HSE06 run on β-N4Si3, Zn-for-Si substitution, charge 0, spin 1, about Cs symmetry, nucleus: N with 2 Si at 1.74 to 1.75 Å and 1 Zn at 1.95 Å, with the most spin finished: isotropic ¹⁴N hfcc = 13.6 MHz, dipolar hyperfine coupling T of ¹⁴N (A∥ = A_iso + 2T) = 17.8 MHz, e²Qq/h (¹⁴N) = 4.34 MHz, η = 0.49, atomic spin population (Voronoi partitioning) = 0.737 electrons, spin-up minus spin-down s occupation in the atom's PAW sphere = 0.019 electrons
PBEsol on HSE06 geometries run on sinoite (N2OSi2), vacancy-vacancy pair (V_O–V_Si), charge -3, spin 1/2, about C1 symmetry, nucleus: N with 3 Si at 1.72 to 1.74 Å, 1.74 Å from the atom with the most spin finished: isotropic ¹⁴N hfcc = 22.7 MHz, dipolar hyperfine coupling T of ¹⁴N (A∥ = A_iso + 2T) = 3.13 MHz, e²Qq/h (¹⁴N) = -2.10 MHz, atomic spin population (Voronoi partitioning) = 0.066 electrons
HSE06 run on wurtzite AlN, Si-for-N substitution, charge +2, spin 3/2, about C3v symmetry, nucleus: N with 4 Al at 1.84 to 1.90 Å, 3.39 Å from the atom with the most spin, mean of 3 alike finished: isotropic ¹⁴N hfcc = 2.06 MHz, dipolar hyperfine coupling T of ¹⁴N (A∥ = A_iso + 2T) = 0.84 MHz, e²Qq/h (¹⁴N) = 0.18 MHz, η = 0.73, atomic spin population (Voronoi partitioning) = 0.043 electrons, spin-up minus spin-down s occupation in the atom's PAW sphere = 0.003 electrons
HSE06 run on wurtzite GaN (P63mc, #186), Sb-for-N substitution, charge +2, spin 1, about C1 symmetry, nucleus: N with 4 Ga at 1.91 to 1.98 Å, 3.16 Å from the atom with the most spin (remark: the ground state is unsure) finished: isotropic ¹⁴N hfcc = 6.44 MHz, dipolar hyperfine coupling T of ¹⁴N (A∥ = A_iso + 2T) = 2.78 MHz, e²Qq/h (¹⁴N) = 0.68 MHz, η = 0.56, atomic spin population (Voronoi partitioning) = 0.106 electrons, spin-up minus spin-down s occupation in the atom's PAW sphere = 0.006 electrons
HSE06 run on h-BN (P63/mmc), vacancy of B, at the measured lattice, charge -2, spin 1/2, about Cs symmetry, nucleus: N with 3 B at 1.44 to 1.49 Å, 2.47 Å from the atom with the most spin, mean of 2 alike finished: isotropic ¹⁴N hfcc = 8.59 MHz, dipolar hyperfine coupling T of ¹⁴N (A∥ = A_iso + 2T) = 1.32 MHz, e²Qq/h (¹⁴N) = -0.18 MHz, η = 0.74, atomic spin population (Voronoi partitioning) = 0.021 electrons, spin-up minus spin-down s occupation in the atom's PAW sphere = 0.003 electrons